Compound  System  Method  Remark  Result
amorphous oxide of In and Ga in the atomic ratio 2:1  In atom (bonded to 6 O; 3.97 Å from the defect) at an O vacancy (charge +2; the missing O was bonded to 2 In and 2 Ga; nearest metals In at 2.1 Å, Ga at 2.2 Å, In at 2.2 Å, Ga at 2.5 Å and Ga at 3.7 Å)  HSE06 on r2SCAN geometries  such values missed their lab check, which had only other elements; a learned potential made the glass  ¹¹⁵In quadrupole coupling C_Q (eQV_zz/h) -160 MHz
amorphous In-Ga-Zn-O (In:Ga:Zn = 3:1:1)  In atom (bonded to 6 O; 3.69 Å from the defect) at interstitial H (charge -1; as a hydroxyl; nearest metals In at 2.4 Å, In at 2.7 Å, In at 2.7 Å, In at 3.0 Å and Ga at 3.2 Å)  HSE06 on r2SCAN geometries  such values missed their lab check, which had only other elements; a learned potential made the glass; the structure isn't a minimum in HSE06; it may ionize in a larger cell; metals trap two of the electrons, and in HSE06 such forms are almost never as stable as charge +1  ¹¹⁵In quadrupole coupling C_Q (eQV_zz/h) 291 MHz
amorphous In-Zn oxide (In:Zn = 5:1)  In atom (bonded to 6 O; 2.78 Å from the defect) at interstitial H (charge +1; as a hydroxyl; nearest metals In at 2.5 Å, In at 2.6 Å, In at 2.7 Å, In at 2.8 Å and In at 3.2 Å)  LAK on r2SCAN geometries  such values missed their lab check, which had only other elements; a learned potential made the glass  ¹¹⁵In quadrupole coupling C_Q (eQV_zz/h) 132 MHz
amorphous In-Ga-Zn-O (In:Ga:Zn = 3:2:1)  In atom (bonded to 6 O; 2.81 Å from the defect) at interstitial H (charge +1; as a hydroxyl; nearest metals Ga at 2.5 Å, In at 2.6 Å, Ga at 2.6 Å, In at 2.7 Å and In at 2.8 Å)  HSE06 on r2SCAN geometries  such values missed their lab check, which had only other elements; a learned potential made the glass; the sign means little, as η is near 1  ¹¹⁵In quadrupole coupling C_Q (eQV_zz/h) 206 MHz
amorphous In-Ga oxide (In:Ga = 3:1)  In atom (bonded to 6 O; 3.60 Å from the defect) at an O vacancy (charge +2; the missing O was bonded to 2 In and 2 Ga; nearest metals Ga at 2.2 Å, Ga at 2.3 Å, In at 2.3 Å, In at 2.4 Å and Ga at 3.6 Å)  r²SCAN  such values missed their lab check, which had only other elements; a learned potential made the glass  ¹¹⁵In quadrupole coupling C_Q (eQV_zz/h) 104 MHz; EFG tensor asymmetry 0.13
amorphous In-Zn oxide (In:Zn = 2:1)  In atom (with a share of the trapped electrons; neighbours O at 2.11, 2.17, 2.20, 2.27 and 2.34 Å; nearest metal In at 2.87 Å; 2.09 Å from the defect) at an O vacancy (charge 0; the missing O was bonded to 3 In; nearest metals In at 1.7 Å, In at 2.1 Å, In at 3.4 Å, In at 3.6 Å and In at 3.8 Å)  LAK on r2SCAN geometries  such values missed their lab check, which had only other elements; a learned potential made the glass; it may ionize in a larger cell  ¹¹⁵In quadrupole coupling C_Q (eQV_zz/h) 153 MHz; EFG tensor asymmetry 0.30
amorphous oxide of In and Ga in the atomic ratio 1:1  In atom (bonded to 7 O at 2.08 to 2.38 Å), defect-free, quenched sample 8  LAK on r2SCAN geometries  such values missed their lab check, which had only other elements; a learned potential made the glass  ¹¹⁵In quadrupole coupling C_Q (eQV_zz/h) -158 MHz
amorphous In-Ga-Zn-O (In:Ga:Zn = 10:1:1)  In atom (neighbours O at 2.11, 2.17, 2.20 and 2.26 Å; H at 1.92 Å; nearest metal In at 3.16 Å; 1.92 Å from the defect) at interstitial H (charge -1; as H on metal; nearest metals In at 1.9 Å, In at 2.0 Å, Zn at 2.5 Å, In at 3.0 Å and In at 3.6 Å)  LAK on r2SCAN geometries  such values missed their lab check, which had only other elements; a learned potential made the glass; usually not the lowest form at this charge  ¹¹⁵In quadrupole coupling C_Q (eQV_zz/h) 202 MHz; EFG tensor asymmetry 0.10
amorphous In-Ga-Zn-O (In:Ga:Zn = 2:3:1)  In atom (bonded to 6 O at 2.08 to 2.41 Å) (the lower in coupling of 2 such), defect-free, quenched sample 5  r2SCAN with semicore states  such values missed their lab check, which had only other elements; a learned potential made the glass  ¹¹⁵In quadrupole coupling C_Q (eQV_zz/h) -260 MHz
amorphous In<sub>2</sub>O<sub>3</sub>  In atom (bonded to 6 O; 3.91 Å from the defect) at an O vacancy holding one H (charge -1; as H on metal; the missing O was bonded to 3 In; nearest metals In at 1.7 Å, In at 1.9 Å, In at 2.2 Å, In at 3.3 Å and In at 3.7 Å)  HSE06 on r2SCAN geometries  such values missed their lab check, which had only other elements; a learned potential made the glass; the structure isn't a minimum in HSE06; it may ionize in a larger cell; metals trap two of the electrons, and in HSE06 such forms are almost never as stable as charge +1  ¹¹⁵In quadrupole coupling C_Q (eQV_zz/h) 275 MHz
amorphous In-Ga-Zn oxide (In:Ga:Zn = 2:1:3)  In atom (bonded to 5 O and 1 H; to 6 O without the defect; 2.16 Å from the defect) at an O vacancy holding one H (charge +1; as H on metal; the missing O was bonded to 2 In, 1 Ga and 1 Zn; nearest metals Ga at 1.7 Å, In at 2.2 Å, In at 2.5 Å, Zn at 2.5 Å and Ga at 3.2 Å)  HSE06 on r2SCAN geometries  such values missed their lab check, which had only other elements; a learned potential made the glass  ¹¹⁵In quadrupole coupling C_Q (eQV_zz/h) -231 MHz